Computed values

otherwise clean Ge(001)-(2×1) surface, reaction SnH3* → SnH2* + H* (decomposition of an adsorbed fragment; the group's H moves to a surface Ge atom that is bonded to its site, and its Sn atom bonds to a surface Ge atom that is bonded to its site) at neighbouring atoms of two dimers in one row (Ge-SnH3 and Ge-H), 2.56 nm² cell / rev-vdW-DF2//r²SCAN+rVV10 (remark: r2SCAN+rVV10 missed its lab check on barriers; a state with two lone dangling bonds may have a lower, spin-polarized form) / activation barrier: 0.24 eV / reverse barrier: 0.16 eV
Si0.5Ge0.5(100)-(2×1), with one H on each dimer atom, etch step (*Si)SiH3 → *SiH + SiH2(g) (SiH2 leaving; once the site has reacted with 2 H2), at the Si that starts bonded to H at 1.48, H at 1.49, H at 1.49 and Si at 2.35 Å, whose 1.48 Å bond breaks, whose 2.35 Å bond breaks, 1.22 nm² cell / RPBE//r²SCAN+rVV10 (remark: r2SCAN+rVV10 missed its lab check on barriers; a lower path may exist; may include the relief of strain in an etched pit; no saddle was found; one random arrangement of the alloy) / activation barrier: 2.09 eV